First-principles data

formula; theory; remark; result
glassy Si₀.₃₅₃B₀.₁₇₆N₀.₄₇₁:H (15 at.% H, density 2.541 g/cm³); r2SCAN+rVV10; "a learned potential made the glass; this method failed its lab check; its conductivities tend to be low"; κ_AF at 600 K 1.32 W/m-K
glassy S-Sb (32 at.% Sb, balance S); r2SCAN+rVV10; "a learned potential made the glass; this method failed its lab check; its conductivities tend to be low"; "κ_AF at 100 K 0.161 W/m-K; κ_AF at 150 K 0.180 W/m-K; κ_AF at 200 K 0.190 W/m-K; κ_AF at 250 K 0.195 W/m-K; κ_AF at 400 K 0.202 W/m-K; κ_AF at 500 K 0.203 W/m-K"
glassy SiZrON (34 at.% Si, 3.4 at.% Zr, 38.2 at.% O and 24.4 at.% N); r2SCAN+rVV10; "a learned potential made the glass; this method failed its lab check; its conductivities tend to be low"; "κ_AF at 100 K 0.419 W/m-K; κ_AF at 150 K 0.625 W/m-K; κ_AF at 200 K 0.778 W/m-K; κ_AF at 250 K 0.893 W/m-K; κ_AF at 400 K 1.10 W/m-K; κ_AF at 500 K 1.18 W/m-K"
amorphous C65Si17N11H7 at 2.891 g/cm³; r2SCAN+rVV10; "a learned potential made the glass; the alloy has partly unmixed; this method failed its lab check; its conductivities tend to be low"; κ_AF at 600 K 2.01 W/m-K